Computed values

Task: estimate the r²SCAN result for a N dopant on an O site in monoclinic HfO2 (threefold O site, charge +4, 1 unpaired electron, N relaxed off the site, like an interstitial beside a vacancy).
Answer: on-site spring constant k_min of nitrogen in the most compliant direction 7.0 eV/Å², on-site IFC of N (intermediate axis) 29.4 eV/Å² and on-site force constant of N along the stiffest direction 37.7 eV/Å²